Simulation summary

HSE06 (partly with r2SCAN force constants) + T-matrix and Boltzmann transport gives Cl on O's site in α-Al2O3 (space group R-3c) (charge +1, no free-carrier scattering, 1e20 defects/cm³) (remark: the same calculation in r2SCAN missed its lab check on dopants that give free carriers) a mean rate of pure mass-difference scattering of phonons by defects at 2 THz of 0.039 ns⁻¹, a mean rate of pure mass-difference scattering of phonons by defects at 3 THz of 0.21 ns⁻¹, a mean rate of pure mass-difference scattering of phonons by defects at 4 THz of 0.77 ns⁻¹, a mean rate of pure mass-difference scattering of phonons by defects at 6 THz of 6.6 ns⁻¹, a mean rate of pure mass-difference scattering of phonons by defects at 8 THz of 22 ns⁻¹ and a mean rate of pure mass-difference scattering of phonons by defects at 12 THz of 29 ns⁻¹. r2SCAN + T-matrix and Boltzmann transport predicts that O on As's site in zinc-blende AlAs (space group F-43m) (charge +1, O relaxed off the site, no free-carrier scattering, 1e20 defects/cm³) (remark: this method missed its lab check on dopants that give free carriers) has a mean rate of pure mass-difference scattering of phonons by defects at 0.5 THz of 0.0094 ns⁻¹, a mean rate of pure mass-difference scattering of phonons by defects at 1 THz of 0.15 ns⁻¹, a mean rate of pure mass-difference scattering of phonons by defects at 1.5 THz of 0.80 ns⁻¹, a mean rate of pure mass-difference scattering of phonons by defects at 2 THz of 2.7 ns⁻¹, a mean rate of pure mass-difference scattering of phonons by defects at 3 THz of 19 ns⁻¹ and a mean rate of pure mass-difference scattering of phonons by defects at 4 THz of 59 ns⁻¹. r2SCAN + T-matrix and Boltzmann transport predicts that Br on the N site (Br(N)) in wurtzite gallium(III) nitride (space group P6_3mc) ([defect] = 1×10²⁰ cm⁻³, q = +2, ignoring scattering from mobile carriers) (remark: this method missed its lab check on dopants that give free carriers) has a mean rate of pure mass-difference scattering of phonons by defects at 1 THz of 0.042 ns⁻¹, a mean rate of pure mass-difference scattering of phonons by defects at 1.5 THz of 0.23 ns⁻¹, a mean rate of pure mass-difference scattering of phonons by defects at 2 THz of 0.79 ns⁻¹, a mean rate of pure mass-difference scattering of phonons by defects at 3 THz of 5.8 ns⁻¹, a mean rate of pure mass-difference scattering of phonons by defects at 4 THz of 30 ns⁻¹ and a mean rate of pure mass-difference scattering of phonons by defects at 6 THz of 13 ns⁻¹. PBEsol (partly with r2SCAN force constants) + T-matrix and Boltzmann transport gives Ir on the C site (Ir(C)) in 3C-silicon carbide (space group F-43m) ([defect] = 1×10²⁰ cm⁻³, q = +1, ignoring scattering from mobile carriers) (remark: the same calculation in r2SCAN missed its lab check on dopants that give free carriers; from a small supercell, whose images affect the defect strongly) a mean rate of pure mass-difference scattering of phonons by defects at 2 THz of 5.5 ns⁻¹, a mean rate of pure mass-difference scattering of phonons by defects at 3 THz of 89 ns⁻¹, a mean rate of pure mass-difference scattering of phonons by defects at 4 THz of 820 ns⁻¹, a mean rate of pure mass-difference scattering of phonons by defects at 6 THz of 110 ns⁻¹, a mean rate of pure mass-difference scattering of phonons by defects at 8 THz of 65 ns⁻¹ and a mean rate of pure mass-difference scattering of phonons by defects at 12 THz of 94 ns⁻¹.